Crystal; Space group; Case; Functional; Remark; Overall reaction energy per removed atom [eV]
bulk solid phase of LaF3; P-3c1; etch reaction LaF3(s) + 2 PMe3(g) → LaF3(PMe3)2(g); r2SCAN+rVV10; -; 2.95
bulk CoCl2; R-3m; etch reaction CoCl2(s) + 2 Hacac(g) → Co(acac)2(g) + 2 HCl(g); HSE06-D3(BJ)//r2SCAN+rVV10; "only r2SCAN+rVV10 has a lab check's verdict; another spin state is close in energy"; 1.90
GaF3(01-12) with one added GaF3 unit; -; reaction Ga* + 3 F* + HCl(g) → GaF2Cl(g) + HF(g) at the added Ga atom (originally bonded to 6 F), 2.01 nm² cell; HSE06-D3(BJ)//r2SCAN+rVV10; r2SCAN+rVV10 missed its lab check on which materials etch; 2.01
bulk MgF2; P42/mnm; etch reaction MgF2(s) + CH4(g) → MgF(CH3)(g) + HF(g); rev-vdW-DF2//r2SCAN+rVV10; only r2SCAN+rVV10 has a lab check's verdict; 5.78